First-principles data

wurtzite ZnO, nearest-neighbor V_O–Mg_Zn pair, spin magnetic moments of 0 and 1 μB in charge states +2 and +1, respectively
functional: DD-r²SCAN
remark: one charge is never the lowest (negative U); the pair isn't bound at some charges; such barriers missed their lab check, and real ones can be far lower
classical h⁺ capture barrier (CCD curve crossing, q_initial = +1): 0.32 eV

A-La2O3, C_O defect, total magnetic moment 0 μB for q = +4 and 1 μB for q = +3, metastable configuration at q = +3
functional: r²SCAN
remark: it has rearranged away from the named sites; one charge is never the lowest (negative U); from an extrapolated curve; such barriers missed their lab check, and real ones can be far lower
classical e⁻ capture barrier (CCD curve crossing, q_initial = +4): 0.06 eV

cubic Y2O3, Sb_Y defect, at the Y site with 6 O neighbors (average distance 2.28 Å), spin moment 1 μB in the +1 charge state and 0 μB in the 0 charge state
functional: HISS
remark: one charge is never the lowest (negative U); such barriers missed their lab check, and real ones can be far lower
classical e⁻ capture barrier (CCD curve crossing, q_initial = +1): 0.57 eV
activation barrier for capture of an electron at charge +1, Marcus model: 0.45 eV

β-Ga2O3 (No. 12), nearest-neighbor H_i–Li_Ga pair, at the Ga site with 4 O neighbors (average distance 1.84 Å), spin moment 2 μB in the +1 charge state and 1 μB in the 0 charge state
functional: r²SCAN
remark: the host also self-traps holes; from an extrapolated curve; such barriers missed their lab check, and real ones can be far lower
classical h⁺ capture barrier (CCD curve crossing, q_initial = 0): 0.07 eV
non-radiative hole-capture barrier by Marcus theory, starting from charge state 0: 0.07 eV

rutile TiO2, Ir_Ti defect, spin magnetic moments of 2 and 3 μB in charge states +3 and +2, respectively
functional: HSE06
remark: the spin is unsure; depends on the cell's size; such barriers missed their lab check, and real ones can be far lower
classical e⁻ capture barrier (CCD curve crossing, q_initial = +3): 2.25 eV
activation barrier for capture of an electron at charge +3, Marcus model: 2.31 eV

alpha-GaN, nearest-neighbor H_i–Si_Ga pair, spin magnetic moments of 1 and 0 μB in charge states +1 and 0, respectively
functional: DD-r²SCAN
remark: one charge is never the lowest (negative U); the pair isn't bound at some charges; from an extrapolated curve; such barriers missed their lab check, and real ones can be far lower
classical h⁺ capture barrier (CCD curve crossing, q_initial = 0): 0.06 eV

c-Si, nearest-neighbor Cu_i–Ge_Si pair, spin magnetic moments of 0 and 1 μB in charge states +1 and 0, respectively
functional: HSE06
remark: depends on the cell's size; from an extrapolated curve; such barriers missed their lab check, and real ones can be far lower
classical e⁻ capture barrier (CCD curve crossing, q_initial = +1): 0.27 eV

monoclinic HfO2, nearest-neighbor V_O–W_Hf pair, O site in a shell of 3 Hf, mean radius 2.08 Å, charge states 0 and -1 with net moments of 2 μB and 3 μB respectively, the 0 state being metastable
functional: HSE06
remark: such barriers missed their lab check, and real ones can be far lower
classical e⁻ capture barrier (CCD curve crossing, q_initial = 0): 0.04 eV
activation barrier for capture of an electron at charge 0, Marcus model: 0.03 eV

4H-SiC (P63mc), P on C's site next to a vacancy of C, on the hexagonal site of C and the quasi-cubic site of C, net spin 1 μB at charge +2 and 0 μB at charge +1, in a metastable form at charge +2
functional: HSE06
remark: from an extrapolated curve; such barriers missed their lab check, and real ones can be far lower
classical e⁻ capture barrier (CCD curve crossing, q_initial = +2): 1.96 eV

rock-salt MgO, Au_Mg defect, spin magnetic moments of 0 and 1 μB in charge states +3 and +2, respectively
functional: r²SCAN
remark: the carrier changes its orbital on the way; such barriers missed their lab check, and real ones can be far lower
classical h⁺ capture barrier (CCD curve crossing, q_initial = +2): 0.31 eV
non-radiative hole-capture barrier by Marcus theory, starting from charge state +2: 0.30 eV

alpha-quartz SiO2, nearest-neighbor K_i–C_O pair, total magnetic moment 2 μB for q = +1 and 1 μB for q = 0, metastable configuration at q = +1
functional: DD-r²SCAN
remark: one vibration describes it poorly; the carrier changes its orbital on the way; from an extrapolated curve; such barriers missed their lab check, and real ones can be far lower
classical h⁺ capture barrier (CCD curve crossing, q_initial = 0): 0.72 eV

monoclinic ZrO2, C_i defect, total magnetic moment 1 μB for q = -1 and 0 μB for q = -2, metastable configuration at q = -2
functional: HSE06
remark: one charge is never the lowest (negative U); the host also self-traps holes; such barriers missed their lab check, and real ones can be far lower
classical h⁺ capture barrier (CCD curve crossing, q_initial = -2): 1.78 eV
non-radiative hole-capture barrier by Marcus theory, starting from charge state -2: 1.35 eV

zinc-blende GaAs (No. 216), nearest-neighbor V_As–Ga_As pair, total magnetic moment 1 μB for q = 0 and 0 μB for q = -1, metastable configuration at q = -1
functional: HSE06
remark: such barriers missed their lab check, and real ones can be far lower
classical e⁻ capture barrier (CCD curve crossing, q_initial = 0): 0.36 eV
activation barrier for capture of an electron at charge 0, Marcus model: 0.35 eV
non-radiative hole-capture barrier by Marcus theory, starting from charge state -1: 0.16 eV

beta-Si3N4 (P63/m), B on Si's site next to a vacancy of N, on the N site with 3 Si neighbours at a mean 1.73 Å, net spin 1 μB at charge +1 and 0 μB at charge 0
functional: HISS
remark: one charge is never the lowest (negative U); from an extrapolated curve; such barriers missed their lab check, and real ones can be far lower
classical e⁻ capture barrier (CCD curve crossing, q_initial = +1): 2.17 eV

B1 N1 (No. 216), B_i defect, spin magnetic moments of 0 and 1 μB in charge states +3 and +2, respectively
functional: r²SCAN
remark: one charge is never the lowest (negative U); one vibration describes it poorly; from an extrapolated curve; such barriers missed their lab check, and real ones can be far lower
classical e⁻ capture barrier (CCD curve crossing, q_initial = +3): 0.00 eV
activation barrier for capture of an electron at charge +3, Marcus model: 0.01 eV
non-radiative hole-capture barrier by Marcus theory, starting from charge state +2: 0.00 eV

tetragonal rutile SnO2, Cr_Sn defect, spin magnetic moments of 1 and 2 μB in charge states +1 and 0, respectively
functional: DD-r²SCAN
remark: the spin is unsure; such barriers missed their lab check, and real ones can be far lower
classical e⁻ capture barrier (CCD curve crossing, q_initial = +1): 1.34 eV
activation barrier for capture of an electron at charge +1, Marcus model: 2.05 eV
classical h⁺ capture barrier (CCD curve crossing, q_initial = 0): 0.01 eV
non-radiative hole-capture barrier by Marcus theory, starting from charge state 0: 0.02 eV

wurtzite AlN, N_i defect, spin magnetic moments of 1 and 0 μB in charge states 0 and -1, respectively
functional: HSE06
remark: such barriers missed their lab check, and real ones can be far lower
classical h⁺ capture barrier (CCD curve crossing, q_initial = -1): 1.13 eV
non-radiative hole-capture barrier by Marcus theory, starting from charge state -1: 0.41 eV

zinc-blende AlAs (F-43m), Al on As's site, net spin 3 μB at charge +1 and 2 μB at charge 0
functional: DD-r²SCAN
remark: the carrier changes its orbital on the way; from an extrapolated curve; such barriers missed their lab check, and real ones can be far lower
classical e⁻ capture barrier (CCD curve crossing, q_initial = +1): 0.92 eV
classical h⁺ capture barrier (CCD curve crossing, q_initial = 0): 0.36 eV

InGaZnO4 (P2/m), Li on Zn's site next to N on O's site, with its cations ordered, on the O site with 2 Ga + 2 Zn neighbours at a mean 2.03 Å, net spin 1 μB at charge +1 and 0 μB at charge 0
functional: DD-r²SCAN
remark: one charge is never the lowest (negative U); such barriers missed their lab check, and real ones can be far lower
classical e⁻ capture barrier (CCD curve crossing, q_initial = +1): 0.01 eV
activation barrier for capture of an electron at charge +1, Marcus model: 0.02 eV
non-radiative hole-capture barrier by Marcus theory, starting from charge state 0: 0.07 eV

rhombohedral LaAlO3 (No. 167), V_La defect, spin magnetic moments of 3 and 2 μB in charge states 0 and -1, respectively
functional: DD-r²SCAN
remark: the spin is unsure; from an extrapolated curve; such barriers missed their lab check, and real ones can be far lower
classical h⁺ capture barrier (CCD curve crossing, q_initial = -1): 0.00 eV
non-radiative hole-capture barrier by Marcus theory, starting from charge state -1: 0.01 eV

Hf1 O4 Zr1 (No. 7), nearest-neighbor V_Zr–V_O pair, O position, neighbour shell 2 Hf + 2 Zr averaging 2.19 Å, spin moment 0 μB at q = +2, 1 μB at q = +1, metastable at q = +1
functional: HSE06
remark: a lower electronic state was found; one vibration describes it poorly; the host also self-traps holes; such barriers missed their lab check, and real ones can be far lower
classical h⁺ capture barrier (CCD curve crossing, q_initial = +1): 0.57 eV

CuAu-I ordered InGaAs2 (P-4m2), As on Ga's site, net spin 1 μB at charge +1 and 0 μB at charge 0
functional: r²SCAN
remark: one charge would lose its carrier to a band; such barriers missed their lab check, and real ones can be far lower
classical e⁻ capture barrier (CCD curve crossing, q_initial = +1): 0.04 eV
activation barrier for capture of an electron at charge +1, Marcus model: 0.04 eV
classical h⁺ capture barrier (CCD curve crossing, q_initial = 0): 0.11 eV
non-radiative hole-capture barrier by Marcus theory, starting from charge state 0: 0.10 eV

zinc-blende ZnSe, Pb_Zn defect, spin magnetic moments of 0 and 1 μB in charge states +2 and +1, respectively
functional: r²SCAN
remark: from an extrapolated curve; such barriers missed their lab check, and real ones can be far lower
classical e⁻ capture barrier (CCD curve crossing, q_initial = +2): 1.28 eV

N2 O1 Si2 (No. 36), F_O defect, total magnetic moment 1 μB for q = 0 and 0 μB for q = -1, metastable configuration at q = 0
functional: HISS
remark: one charge is never the lowest (negative U); it has rearranged away from the named sites; one vibration describes it poorly; from an extrapolated curve; such barriers missed their lab check, and real ones can be far lower
classical h⁺ capture barrier (CCD curve crossing, q_initial = -1): 0.47 eV